DFT results

At the PBEsol ΔSCF on r2SCAN+rVV10 geometries level, a surface Mo atom (bonded to H, O and 10 Mo; 1.1 Å below the adsorbate-free surface's top heavy atom) beside intact adsorbed SiH3(NiPr2) on O-covered Mo(110) (0.50 ML, threefold sites, 2×1) (θ = 0.89 nm⁻²) (remark: its lab check passed, but had no case like this; at best metastable, as a reacted form is lower) shows a BE(Mo 3d5/2) relative to the Fermi edge with single-line experimental calibration of 227.99 eV and a ΔEB(Mo 3d5/2) relative to the substrate line of 0.09 eV.